According to PBEsol ΔSCF on r2SCAN+rVV10 geometries, an N atom (in a molecule with no bond to the surface; bonded to 2 H and C; accepting an H bond from O) of intact adsorbed (3-aminopropyl)triethoxysilane on amorphous SiO2 with 4.1 OH groups/nm² (coverage 0.69 per nm²) (remark: its lab check passed, but had no case like this; one small patch, and a learned potential made the glass; the surface is metastable, as it has a lower form) has a N 1s core ionization energy (relative to the vacuum level of the surface with no adsorbate, calibrated using one experimental peak) of 405.05 eV.
According to HSE06 ΔSCF on r2SCAN+rVV10 geometries, a surface N atom (bonded to 3 Si; 2.4 Å below the surface's top heavy atom; one of 12 alike) of β-Si3N4(10-10) with 4.5 NH2 and 4.5 NH per nm² (remark: its lab check passed, but had no case like this) has a N 1s binding energy (referenced to the vacuum level, calibrated to one measured line) of 401.55 eV and a N 1s chemical shift referenced to the substrate's own N 1s line of 0.15 eV.